Calculated properties

1. Ca₂BrCl₇ [P1]: r²SCAN orientationally averaged electronic relative permittivity εr,∞ 3.640, direction-averaged n(0) 1.908
2. AlB₂P₂Sb [P3m1], on the lattice of GaB2P2Sb: sX-LDA theoretical smallest valence-to-conduction band gap at the same k-point 0.928 eV
3. GaNbHfC [P-3m1]: SevenNet-l3i5 (machine-learned potential) (remark: without LO-TO splitting) highest-frequency Γ mode without LO–TO splitting 527 1/cm
4. NbPdGe [P63mc]: PET-MAD-S 1.6 (machine-learned potential) shear modulus (VRH average) 50.96 GPa, E_VRH 137.9 GPa, C11 238.5 GPa, C12 156.6 GPa, C13 118.0 GPa, C33 178.6 GPa